Within r²SCAN, Pt$_{4}$ZnAl$_{3}$ (I4/mmm) is found to have a shortest Pt–Al bond length of 2.64 angstrom and a shortest Pt–Zn bond length of 2.71 angstrom.
Within r²SCAN, Mo2Ni3Ir4 (C2/m) is found to have a nearest-neighbour spacing d(Ir–Ir) of 2.57 angstrom, a shortest Mo–Ni bond length of 2.59 angstrom and a shortest Ni–Ir bond length of 2.62 angstrom.
Sr$_{3}$Pt$_{3}$Ga (C2/m) was studied in r²SCAN, where its shortest Pt–Ga bond length equals 2.54 angstrom, its nearest-neighbour spacing d(Pt–Pt) equals 2.74 angstrom and its shortest Sr–Pt bond length equals 3.11 angstrom.
Within r²SCAN+rVV10, CsHg$_{2}$S$_{2}$Br (Pmmn) is found to have a shortest Hg–S bond length of 2.34 angstrom, a shortest Cs–S bond length of 3.40 angstrom and a shortest Hg–Br bond length of 3.73 angstrom.
YMg$_{14}$Hf (Amm2) was studied in r²SCAN, where its nearest-neighbour spacing d(Mg–Mg) equals 3.13 angstrom, its shortest Mg–Hf bond length equals 3.15 angstrom and its shortest Y–Hf bond length equals 3.21 angstrom.
C$_{9}$H$_{12}$N$_{4}$O$_{2}$S (C2/m) was studied in r²SCAN+rVV10, where its shortest H–N bond length equals 1.03 angstrom, its shortest C–H bond length equals 1.08 angstrom, its shortest C–O bond length equals 1.20 angstrom, its shortest C–N bond length equals 1.33 angstrom and its shortest C–S bond length equals 1.67 angstrom.
Within r²SCAN+rVV10, Cs3KMg2Cl8 (P-3m1) is found to have a shortest Mg–Cl bond length of 2.28 angstrom, a shortest K–Cl bond length of 2.94 angstrom and a shortest Cs–Cl bond length of 3.28 angstrom.
Within r²SCAN+rVV10, Cu$_{3}$AlTe$_{4}$ (I$\bar{4}$2m) is found to have a shortest Cu–Te bond length of 2.53 angstrom and a shortest Al–Te bond length of 2.63 angstrom.